Crystal, Symmetry, Theory, Remark, Result
tetragonal B5N2P2As, #119, PBEsol, -, Voigt–Reuss–Hill shear modulus 178.4 GPa; modulus of elasticity (Hill average) 414.9 GPa; stiffness matrix element C11 446.7 GPa; stiffness matrix element C12 47.89 GPa; stiffness matrix element C13 106.6 GPa; stiffness matrix element C33 431.4 GPa
MgAg2GeS4, P-42m, PET-OMat-S (machine-learned potential), -, Voigt–Reuss–Hill shear modulus 18.23 GPa; modulus of elasticity (Hill average) 49.19 GPa; stiffness matrix element C11 68.86 GPa; stiffness matrix element C12 47.04 GPa; stiffness matrix element C13 45.77 GPa; stiffness matrix element C33 73.84 GPa
TiMoAuAl, Pmmm, SevenNet-0 (machine-learned potential), -, Voigt–Reuss–Hill shear modulus 34.58 GPa; modulus of elasticity (Hill average) 96.48 GPa; VRH Poisson's ratio 0.395; longitudinal wave velocity of the polycrystalline aggregate 4.549 km s⁻¹; polycrystalline shear wave velocity 1.893 km s⁻¹; elastic-constant Debye temperature T_D 254.0 K
trigonal AlZnCu4Zr2, #164, PET-OMat-S (machine-learned potential), -, Voigt–Reuss–Hill shear modulus 56.20 GPa; modulus of elasticity (Hill average) 146.3 GPa; stiffness matrix element C11 198.1 GPa; stiffness matrix element C12 94.07 GPa; stiffness matrix element C13 76.24 GPa; stiffness matrix element C33 214.7 GPa
tetragonal SnAl2Te, #122, GAM, -, Voigt–Reuss–Hill shear modulus 22.52 GPa; modulus of elasticity (Hill average) 55.91 GPa; stiffness matrix element C11 57.18 GPa; stiffness matrix element C12 26.44 GPa; stiffness matrix element C13 24.48 GPa
trigonal Mn2MgP2, #164, HSE06, doubtful, Voigt–Reuss–Hill shear modulus 27.16 GPa; modulus of elasticity (Hill average) 72.08 GPa; stiffness matrix element C11 120.0 GPa; stiffness matrix element C12 63.10 GPa; stiffness matrix element C13 39.11 GPa; stiffness matrix element C33 107.7 GPa
orthorhombic MoWTaHf, #35, PET-OMat-S (machine-learned potential), -, Voigt–Reuss–Hill shear modulus 51.68 GPa; modulus of elasticity (Hill average) 142.1 GPa; VRH Poisson's ratio 0.374; longitudinal wave velocity of the polycrystalline aggregate 4.139 km s⁻¹; polycrystalline shear wave velocity 1.855 km s⁻¹; elastic-constant Debye temperature T_D 239.2 K
orthorhombic Li2Na3I5, #44, PBEsol, -, Voigt–Reuss–Hill shear modulus 5.70 GPa; modulus of elasticity (Hill average) 15.30 GPa; VRH Poisson's ratio 0.342; longitudinal wave velocity of the polycrystalline aggregate 2.559 km s⁻¹; polycrystalline shear wave velocity 1.256 km s⁻¹
tetragonal MoWGeSi3, #123, PET-OMAD-S (machine-learned potential), -, Voigt–Reuss–Hill shear modulus 154.9 GPa; modulus of elasticity (Hill average) 369.5 GPa; stiffness matrix element C11 365.7 GPa; stiffness matrix element C12 115.5 GPa; stiffness matrix element C13 96.04 GPa; stiffness matrix element C33 460.4 GPa
tetragonal TiRb2Cl4Br2, #139, PET-OMat-S+D3(BJ) (machine-learned potential), -, Voigt–Reuss–Hill shear modulus 7.28 GPa; modulus of elasticity (Hill average) 18.76 GPa; stiffness matrix element C11 26.02 GPa; stiffness matrix element C12 6.86 GPa; stiffness matrix element C13 11.90 GPa; stiffness matrix element C33 20.04 GPa
tetragonal HgCuAgGeSe4, #82, PBEsol, -, Voigt–Reuss–Hill shear modulus 18.53 GPa; modulus of elasticity (Hill average) 50.50 GPa; stiffness matrix element C11 78.30 GPa; stiffness matrix element C12 54.44 GPa; stiffness matrix element C13 53.73 GPa; stiffness matrix element C33 70.84 GPa
indium orthovanadate-III, -, r²SCAN, -, Voigt–Reuss–Hill shear modulus 45.75 GPa; modulus of elasticity (Hill average) 117.0 GPa; VRH Poisson's ratio 0.278; longitudinal wave velocity of the polycrystalline aggregate 5.646 km s⁻¹; polycrystalline shear wave velocity 3.129 km s⁻¹
MgCd2SSe2, Cmc21, PET-OMat-S+D3(BJ) (machine-learned potential), -, Voigt–Reuss–Hill shear modulus 14.75 GPa; modulus of elasticity (Hill average) 40.49 GPa; VRH Poisson's ratio 0.372; longitudinal wave velocity of the polycrystalline aggregate 3.969 km s⁻¹; polycrystalline shear wave velocity 1.791 km s⁻¹; elastic-constant Debye temperature T_D 201.9 K
tetragonal Pb2BeMgAs4, #82, PET-OMAD-S (machine-learned potential), -, Voigt–Reuss–Hill shear modulus 19.82 GPa; modulus of elasticity (Hill average) 52.40 GPa; stiffness matrix element C11 63.36 GPa; stiffness matrix element C12 40.22 GPa; stiffness matrix element C13 40.98 GPa; stiffness matrix element C33 71.58 GPa
cubic PbMg2O4, #227, PBEsol, -, Voigt–Reuss–Hill shear modulus 50.40 GPa; modulus of elasticity (Hill average) 134.4 GPa; stiffness matrix element C11 166.3 GPa; stiffness matrix element C12 118.8 GPa; stiffness matrix element C44 82.99 GPa
orthorhombic AlNi8La2Si, #71, SevenNet-0 (machine-learned potential), -, Voigt–Reuss–Hill shear modulus 47.60 GPa; modulus of elasticity (Hill average) 126.9 GPa; VRH Poisson's ratio 0.333; longitudinal wave velocity of the polycrystalline aggregate 5.011 km s⁻¹; polycrystalline shear wave velocity 2.510 km s⁻¹; elastic-constant Debye temperature T_D 342.2 K
rhombohedral In7As3Sb4, #160, PET-MAD-S 1.6+D3(BJ) (machine-learned potential), -, Voigt–Reuss–Hill shear modulus 22.28 GPa; modulus of elasticity (Hill average) 58.09 GPa; stiffness matrix element C11 83.55 GPa; stiffness matrix element C12 34.26 GPa; stiffness matrix element C13 29.37 GPa; stiffness matrix element C33 91.31 GPa
Zn2GaPN4, I-4, PET-OMAD-S (machine-learned potential), -, Voigt–Reuss–Hill shear modulus 93.36 GPa; modulus of elasticity (Hill average) 240.3 GPa; stiffness matrix element C11 274.3 GPa; stiffness matrix element C12 137.1 GPa; stiffness matrix element C13 155.0 GPa; stiffness matrix element C33 250.3 GPa
trigonal NbTaSi3C5, #156, PET-OMat-S (machine-learned potential), -, Voigt–Reuss–Hill shear modulus 90.53 GPa; modulus of elasticity (Hill average) 234.4 GPa; stiffness matrix element C11 348.4 GPa; stiffness matrix element C12 104.3 GPa; stiffness matrix element C13 104.6 GPa; stiffness matrix element C33 388.9 GPa
In5GaAs6, P31m, PBEsol, -, Voigt–Reuss–Hill shear modulus 27.56 GPa; modulus of elasticity (Hill average) 71.28 GPa; stiffness matrix element C11 97.06 GPa; stiffness matrix element C12 42.39 GPa; stiffness matrix element C13 30.90 GPa; stiffness matrix element C33 114.0 GPa
tetragonal HgCd4Te5, #119, PET-OMat-S (machine-learned potential), -, Voigt–Reuss–Hill shear modulus 12.71 GPa; modulus of elasticity (Hill average) 33.85 GPa; stiffness matrix element C11 54.46 GPa; stiffness matrix element C12 17.61 GPa; stiffness matrix element C13 28.65 GPa; stiffness matrix element C33 43.24 GPa
trigonal BaCsSbBr6, #149, PET-OMAD-S (machine-learned potential), -, Voigt–Reuss–Hill shear modulus 2.49 GPa; modulus of elasticity (Hill average) 6.79 GPa; stiffness matrix element C11 17.62 GPa; stiffness matrix element C12 12.29 GPa; stiffness matrix element C13 7.53 GPa; stiffness matrix element C33 5.93 GPa
orthorhombic Ta6TiHfSi4, #38, PET-OMat-S (machine-learned potential), -, "Voigt–Reuss–Hill shear modulus 105.4 GPa; modulus of elasticity (Hill average) 266.8 GPa; maximum zone-centre vibrational frequency of the computational cell 411.3 1/cm; energy of mixing ΔE_mix (reference states: HfTa3Si2 and TiTa3Si2, both in space group Fmm2) -0.121 meV per atom; VRH Poisson's ratio 0.266; longitudinal wave velocity of the polycrystalline aggregate 5.239 km s⁻¹"
orthorhombic Ir2Ru4MoW, #38, PET-OMAD-S (machine-learned potential), -, Voigt–Reuss–Hill shear modulus 172.3 GPa; modulus of elasticity (Hill average) 437.9 GPa; VRH Poisson's ratio 0.270; longitudinal wave velocity of the polycrystalline aggregate 5.870 km s⁻¹; polycrystalline shear wave velocity 3.292 km s⁻¹; elastic-constant Debye temperature T_D 453.2 K